formula & symmetry & case & method & remark & electron effective mass [m_e] & experiment \\
\hline
Mg$_{4}$SnSiO$_{8}$ & F$\bar{4}$3m & +3% biaxial strain in (001), no Poisson relaxation & DFT-r2SCAN & - & 0.33 & - \\
SnSSe & Cc & -1.6% uniaxial strain along [010] & GLLB-SC & - & 0.34 & - \\
KBiTi$_{2}$O$_{6}$ & I$\bar{4}$2m & - & DFT-r2SCAN & doubtful & 1.21 & - \\
In2GaAl3As6 & Cm & - & PBE+D3 & - & 0.04 & - \\
AlB$_{2}$N$_{3}$ & Imm2 & - & DFT-PBE & - & 0.41 & - \\
Ba$_{3}$In$_{2}$O$_{6}$ & I4/mmm & ε$_{biax}$ = -0.8% in the (100) plane & DFT-PBEsol & - & 0.31 & - \\
Ca$_{2}$PI & R$\bar{3}$m & uniaxial [11$\bar{2}$0] strain of +2.4% & PBE+D3 & doubtful & 0.46 & - \\
YLuSi2O7 & C2 & - & DFT-PBE & - & 0.51 & - \\
zinc blende GaN & - & - & DFT-PBE & - & 0.14 & electron mass 0.15 m_e (zincblende, band edge) \\
paraelectric LiNbO$_{3}$ & R$\bar{3}$c & 2.5 GPa & DFT-PBEsol & - & 0.58 & - \\
Ga3TeSe2 & Cm & - & PBE+D3(BJ) & - & 0.10 & - \\
SnGeS$_{4}$ & P2/m & - & PBE+D3(BJ) & doubtful & 0.50 & - \\
SrPbHf2O6 & P4/mmm & on the lattice of SrPbTi2O6 & DFT-PBE & doubtful & 0.83 & - \\
β-MgCl$_{2}$ & P$\bar{3}$m1 & ε$_{biax}$ = +0.5% in the (0001) plane & rVV10 & - & 0.36 & - \\
MgGeN$_{2}$ & R$\bar{3}$m & - & DFT-PBEsol & - & 0.39 & - \\
Cd4S2SeTe & Cm & -3% biaxial strain in the (001) plane, other dimensions held & DFT-r2SCAN & - & 0.13 & - \\
GaAlN2 & Pmn21 & +0.8% biaxial strain in the (001) plane & DFT-PBE & - & 0.24 & - \\
NaLiS2 & P3m1 & +1.5% biaxial strain in the (0001) plane & PBE+D3(BJ) & doubtful: the differences between the cells may be largely numerical noise or rounding & 0.57 & - \\
ZnSnBr$_{6}$ & R$\bar{3}$ & - & DFT-PBEsol & - & 0.27 & - \\
InGaSc$_{2}$N$_{4}$ & Pm & - & DFT (LDA) & - & 0.21 & - \\
Y$_{2}$SiGeO$_{7}$ & Cm & under uniaxial strain of -3% in the [010] direction, other dimensions fixed & DFT-PBEsol & - & 0.48 & - \\
Hf2ZrTiO8 & Cmm2 & -3% uniaxial strain along [100] & DFT-PBE & doubtful & 1.67 & - \\
Pb3Ti2SnO9 & P4/mmm & at 12 GPa & DFT-PBEsol & - & 0.65 & - \\
cubic BaTiO3 & Pm-3m & -1.5% biaxial strain in the (110) plane & GLLB-SC & - & 0.73 & BaTiO3 (P4mm): electron mass 6.5 m_e (n-type) \\
α-cristobalite GeO$_{2}$ & P4$_{1}$2$_{1}$2 & - & DFT-PBEsol & - & 0.45 & - \\
CdPO$_{3}$ & R3 & uniaxial [0001] strain of -1.2% & DFT-PBE & - & 1.45 & - \\
InSe & - & atomically thin sheet, +2.4% in-plane biaxial strain & vdW-DF-C09 & - & 0.18 & - \\
Bi2S2Te & I41md & - & DFT-PBE & - & 1.05 & - \\
Al$_{4}$Se$_{3}$S & P3m1 & - & DFT (LDA) & - & 0.47 & - \\
W$_{4}$Se$_{7}$Te & P3m1 & -4.5% biaxial strain in (0001), no Poisson relaxation & DFT-PBE & - & 0.35 & - \\
ferroelectric LiTaO$_{3}$ & R3c & ε$_{biax}$ = +1.2% in the (11$\bar{2}$0) plane & DFT-PBEsol & - & 0.84 & - \\
Sn$_{3}$S$_{4}$Se$_{2}$ & - & atomically thin sheet & DFT-PBEsol & doubtful & 0.35 & - \\